Simulation summary

Compound  Space group  System  Functional  Result
YLaGe3  C2/c, #15  Sr_Y, 1 of 6 replaced  r2SCAN  lattice parameter along the a axis 4.406 angstrom; b 27.00 angstrom; c 4.030 angstrom; mean dopant–neighbour distance over the 7 closest atoms 3.102 angstrom; relative change in volume per atom 1.555 %
monoclinic Ga2S3  -  Li_Ga (site 1 of 2), 1 of 24 replaced  r2SCAN  lattice parameter along the a axis 11.30 angstrom; b 6.433 angstrom; c 7.001 angstrom; mean dopant–neighbour distance over the 4 closest atoms 2.392 angstrom; relative change in volume per atom -0.320 %